Computed values

Formula, Space group, System, Theory, Remark, Result
W2TiMoSe8, Pmm2, "neutral W self-interstitial, 24 atoms per supercell, pure elements as reference", rVV10, "doubtful: the cells may differ in a second way, such as a distortion that only some of them made, so their differences needn't come from the stated change", formation energy E_f 2.73 eV
Sr4Cu2Al3, C2/m, "(010) surface, 6.0 Å film", optPBE-vdW, doubtful: it includes the strain energy of another functional's geometry, surface energy σ 0.75 J m⁻²
CaTlI3, -, "Cd incorporated on the Tl sublattice in a sheet, substituted fraction x = 1/6", HSE06, -, ΔE_sub 1.32 eV
Zr3TiTa4Ge4, Amm2, -, GGA-PBEsol, -, theoretical band gap 0.00 eV
Ti5TaAl2C4, P-3m1, "neutral Al-on-Ti antisite defect (site 2 of 3), 48-atom supercell", HSE03, -, density of states within about 0.4 eV of the Fermi energy 0.287 states/eV per atom
Sc6Bi3TeS2, C2/m, -, GGA-PBEsol, -, theoretical band gap 0.00 eV
WRu3Al2, -, "(110) thin film, ≈8-Å-thick layer, film plane {110} in the underlying cubic frame", GGA-PBEsol, -, density of states within about 0.2 eV of the Fermi energy 0.664 states/eV per atom
h-YInO3, -, "Hf incorporated on the Y sublattice (site 2 of 2), substituted fraction x = 1/6", r²SCAN, doubtful, ΔE_sub 1.02 eV
Ti2Te3 (010) surface, C2/m, 7.5 Å thick film, r²SCAN, -, CBM depth below vacuum 4.36 eV
Ba2N2At, C2/c, -, r2SCAN+SOC, doubtful: it includes the strain energy of another functional's geometry, formation enthalpy -1.06 eV per atom
ZrNb2C2, -, "(100) thin film, about 10 Å thick, orientation given in the ordered crystal's axes, with boron in place of the outermost carbon", r²SCAN, -, vacuum work function 3.98 eV
TaNb7P8, Cmm2, "O incorporated on the P sublattice (site 3 of 5), x_O = 6.25%", HSE06, -, density of states within about 0.4 eV of the Fermi energy 0.222 states/eV per atom
LaPdCuSn2 (100) surface, P4/nmm, 4.5 Å thick film, r2SCAN+rVV10, -, theoretical band gap 0.00 eV
Hf3PtS8, -, "neutral Hf-site vacancy (site 1 of 2) in a sheet, 36 atoms per supercell, pure elements as reference", GGA-PBEsol, doubtful, formation energy E_f 9.20 eV
Sr4Au2N (100) surface, I4/mmm, 7.6 Å thick film, HSE06, -, vacuum work function 2.49 eV
MoSi2-type Ti2Pd, I4/mmm, "Mo incorporated on the Ti sublattice, substituted fraction x = 1/18", GGA-PBEsol, -, density of states within about 0.4 eV of the Fermi energy 0.854 states/eV per atom